## Tl3U4O12 (space group Im-3m)
r²SCAN results
volume per atom: 16.6 Å³/atom